La3CO2 in #70 by HSE06 hybrid DFT -> computed energy gap 0.00 eV
Ru4Ba7O15Cl2 in #166 by r2SCAN meta-GGA -> elastic tensor component C11 133 GPa, elastic tensor component C12 46.3 GPa, elastic tensor component C13 37.8 GPa, elastic tensor component C33 114 GPa, elastic tensor component C44 15.7 GPa, elastic tensor component C14 2.0 GPa
ScAgTe2 in #113 by r2SCAN+rVV10 shifted to the HSE06 gap -> computed offset of the absorption onset above the band gap 0.49 eV, direct-transition absorption onset at α = 10 × 10⁴ cm⁻¹ 1.91 eV, α_dir(589 nm) 39 per μm, maximum theoretical PV efficiency for a 0.5-micrometer-thick absorber (direct absorption only) 20.0 %
NiLa2Si in #38 by r2SCAN meta-GGA -> density of states at the Fermi energy 0.66 per eV per atom
BaF4 in #166 by r2SCAN meta-GGA -> average electron effective mass 3.50 m_e
ErVO4 in I41/amd by r2SCAN shifted to the HSE06 gap (remark: 4f levels left out) -> direct-transition absorption onset at α = 1 × 10⁴ cm⁻¹ 4.84 eV, computed offset of the absorption onset above the band gap 0.36 eV, direct-transition absorption onset at α = 10 × 10⁴ cm⁻¹ 5.24 eV, α_dir(589 nm) 0.00 per μm, maximum theoretical PV efficiency for a 0.5-micrometer-thick absorber (direct absorption only) 0.0 %
Pd6MnSb in #123, 121Sb Mössbauer resonance by r2SCAN meta-GGA -> isomer shift at Sb nuclei (InSb standard) 0.55 mm/s, electric quadrupole interaction parameter eQV_zz for antimony 0.08 mm/s, EFG tensor eigenvalue Vzz for Sb -0.185 ×10²¹ V/m², asymmetry parameter η of the Sb EFG tensor 0.29
Ga3Cu2Y3 in #63 by r2SCAN meta-GGA -> ε2^inter(3 eV) 8.8, ε2^inter(5 eV) 8.0
Ge3Ir2Te3 in #148 by r2SCAN meta-GGA -> average volume of germanium atoms by Bader partitioning 18.1 Å^3, average volume of iridium atoms by Bader partitioning 21.4 Å^3, average volume of tellurium atoms by Bader partitioning 28.1 Å^3
Al3AgY3Si2 in #189 by r2SCAN meta-GGA -> optical dielectric constant (real part, 633 nm) 1.4, imaginary part of the dielectric function at 633 nm 23
potassium hexabromopalladate in #225 by r2SCAN+rVV10 -> enthalpy of formation -1.11 eV per atom
VEu2F8 in #2 by r2SCAN+U -> Js 1.11 T, DOS spin polarization at EF 100 %